Simulation summary

With MACE-MPA-0 (machine-learned potential), we obtain for Sc4BSe3 (Cmmm, No. 65) a lowest optical phonon at the zone centre (negative if imaginary) of 97.73 cm⁻¹. Calculations on Ru2Al3 (I4/mmm, No. 139) (uniaxial [100] strain of +2%, laterally clamped) with DFT-HSE06 yield a lowest optical phonon at the zone centre (negative if imaginary) of 143.4 cm⁻¹. With MACE-MPA-0 (machine-learned potential), we obtain for cubic NbCo2Sn a lowest optical phonon at the zone centre (negative if imaginary) of 88.80 cm⁻¹. Calculations on SrZnOTe (P63mc, No. 186) (+1.5% (10-10) biaxial strain) with DFT-PBEsol yield a lowest optical phonon at the zone centre (negative if imaginary) of 36.08 cm⁻¹, a mean electronic relative permittivity of 6.173 and a long-wavelength refractive index (mean over directions) of 2.485.